Simulation summary

ZrNBr, freestanding sheet, +2% equibiaxial in-plane strain by PBEsol -> electron effective mass 0.61 m_e
G-phase Ti6Ni16Ge7, (110)-plane biaxial strain: +3.6%, cell clamped out of plane by r2SCAN -> density of states within about 0.4 eV of the Fermi level 0.709 states/eV per atom